DFT results

monoclinic PdTe2 [#12] / r²SCAN+rVV10 / resistivity times mean free path along worst axis 27.2 ×10⁻¹⁶ Ω m²
orthorhombic Mg4NiSr [#51] / r2SCAN meta-GGA / resistivity times mean free path along worst axis 22.5 ×10⁻¹⁶ Ω m²
Sc2MoRh5B2 [P4/mbm] / r2SCAN meta-GGA / resistivity times mean free path along worst axis 32.5 ×10⁻¹⁶ Ω m²
hexagonal RuScY [#189] / r2SCAN meta-GGA / resistivity times mean free path along worst axis 98.2 ×10⁻¹⁶ Ω m²
hexagonal C2GaMgV4 [#187] / r2SCAN meta-GGA / resistivity times mean free path along worst axis 61.7 ×10⁻¹⁶ Ω m²
triclinic Am2CoO4 [#2] / r²SCAN+U / resistivity times mean free path along worst axis 164 ×10⁻¹⁶ Ω m² / spin polarisation of current -64 %
tetragonal As3Ni4SbSr2 [#115] / r2SCAN meta-GGA / resistivity times mean free path along worst axis 33.3 ×10⁻¹⁶ Ω m²
orthorhombic CuIrPt2 [#65] / r2SCAN meta-GGA / resistivity times mean free path along worst axis 7.39 ×10⁻¹⁶ Ω m²
tetragonal Rh5ScZn4 [#123] / r2SCAN meta-GGA / resistivity times mean free path along worst axis 13.8 ×10⁻¹⁶ Ω m²
tetragonal Ca2SrZn3 [#123] / r2SCAN meta-GGA / resistivity times mean free path along worst axis 17.0 ×10⁻¹⁶ Ω m²
La2Rh4GaSi3 [P-4m2] / r2SCAN meta-GGA / resistivity times mean free path along worst axis 50.9 ×10⁻¹⁶ Ω m²
monoclinic CuFSe [#12] / r²SCAN+rVV10 / resistivity times mean free path along worst axis 495 ×10⁻¹⁶ Ω m²